[r²SCAN] S-phase Al2CuMg: mass density = 3.63 g cm⁻³, E_compound − E_competing phases = -27 meV per atom, E_coh = 3.39 eV atom⁻¹, DOS at EF = 0.27 per eV per atom
[r2SCAN+rVV10] orthorhombic Bi3KNa2 [Pmmm]: mass density = 6.50 g cm⁻³, E_compound − E_competing phases = 16 meV per atom, E_coh = 2.21 eV atom⁻¹, DOS at EF = 0.32 per eV per atom
[r2SCAN+rVV10] tetragonal Ag2KPS4 [I-42m]: mass density = 3.89 g cm⁻³, E_compound − E_competing phases = -22 meV per atom, E_coh = 3.48 eV atom⁻¹
[r2SCAN+rVV10] Cs2Ca(TeO3)2 [R-3m]: mass density = 4.87 g cm⁻³, E_coh = 4.25 eV atom⁻¹
[r²SCAN] tetragonal AgF3Rb [I4/mcm]: mass density = 5.03 g cm⁻³, E_compound − E_competing phases = -32 meV per atom, E_coh = 3.32 eV atom⁻¹, DOS at EF = 0.22 per eV per atom
[r²SCAN] CsHoCdTe3 [Cmcm]: mass density = 5.77 g cm⁻³, E_compound − E_competing phases = -16 meV per atom [expt.: density 5.977 g/cm³ (orthorhombic, X-ray density)]
[r2SCAN+rVV10] cubic caesium hafnium iodide (Cs2HfI6) [Fm-3m]: mass density = 5.16 g cm⁻³, E_compound − E_competing phases = -69 meV per atom, E_coh = 3.34 eV atom⁻¹
[r2SCAN+rVV10] tetragonal Ir2KTe2 [I4/mmm]: mass density = 9.90 g cm⁻³, E_compound − E_competing phases = 453 meV per atom, E_coh = 4.30 eV atom⁻¹, DOS at EF = 0.44 per eV per atom
[rev-vdW-DF2] hexagonal ClCsO6Sb4 [P6/mmm]: mass density = 4.47 g cm⁻³, E_compound − E_competing phases = 69 meV per atom
[r²SCAN] tetragonal Cu2NaS4V [P-42m]: mass density = 2.77 g cm⁻³, E_compound − E_competing phases = 16 meV per atom, E_coh = 4.05 eV atom⁻¹
[r2SCAN+rVV10] Na3H3Se2S [P3m1]: mass density = 2.68 g cm⁻³, E_compound − E_competing phases = 4 meV per atom, E_coh = 2.84 eV atom⁻¹
[r²SCAN] Sb2O2BrCl [P-1]: mass density = 4.46 g cm⁻³, E_compound − E_competing phases = 11 meV per atom, E_coh = 3.43 eV atom⁻¹
[r2SCAN+D4] trigonal Al2Br2CuSe3 [P-3m1]: mass density = 4.14 g cm⁻³, E_compound − E_competing phases = 34 meV per atom, DOS at EF = 0.25 per eV per atom
[r²SCAN] tetragonal Ag3La3Lu4Pd2 [P4/mmm]: mass density = 9.37 g cm⁻³, E_compound − E_competing phases = 20 meV per atom, E_coh = 4.27 eV atom⁻¹, DOS at EF = 0.76 per eV per atom
[r2SCAN+rVV10] orthorhombic HgLuRbSe3 [Cmcm]: mass density = 6.77 g cm⁻³, E_compound − E_competing phases = 23 meV per atom, E_coh = 3.75 eV atom⁻¹
[r²SCAN] FeB-type titanium monosilicide: mass density = 4.28 g cm⁻³, E_compound − E_competing phases = -45 meV per atom, E_coh = 5.47 eV atom⁻¹, DOS at EF = 0.24 per eV per atom [expt.: density 4.21 g/cm³ (X-ray)]
[r2SCAN+rVV10] hexagonal KSbSn [P6_3mc]: mass density = 4.26 g cm⁻³, E_compound − E_competing phases = 28 meV per atom, E_coh = 2.80 eV atom⁻¹
[r²SCAN] kappa-aluminum oxide: mass density = 3.77 g cm⁻³, E_compound − E_competing phases = 24 meV per atom, E_coh = 6.43 eV atom⁻¹ [expt.: density 3.72 g/cm³ (κ); Al2O3 (phase not stated): cohesive energy 6.428 eV per atom]
[r²SCAN] monoclinic ClNTa [P2_1/m]: mass density = 7.00 g cm⁻³, E_compound − E_competing phases = 42 meV per atom, E_coh = 6.07 eV atom⁻¹, DOS at EF = 0.11 per eV per atom
[r²SCAN] triclinic ClILa2O6 [P1]: mass density = 5.42 g cm⁻³, E_compound − E_competing phases = 37 meV per atom, E_coh = 4.90 eV atom⁻¹
[r²SCAN] trigonal BIO3PbZn [P3]: mass density = 5.08 g cm⁻³, E_compound − E_competing phases = 26 meV per atom, E_coh = 4.65 eV atom⁻¹
[r2SCAN+rVV10] monoclinic Li2S3Ti [C2/c]: mass density = 2.74 g cm⁻³, E_compound − E_competing phases = 34 meV per atom, E_coh = 4.43 eV atom⁻¹
[r²SCAN] Ba3Ga3NbSi2O14 [P321]: mass density = 5.03 g cm⁻³, E_compound − E_competing phases = -14 meV per atom, E_coh = 5.93 eV atom⁻¹
[r²SCAN] tetragonal GeK2 [I4/mcm], no spin: mass density = 2.19 g cm⁻³, E_coh = 1.78 eV atom⁻¹, DOS at EF = 0.402 per eV per atom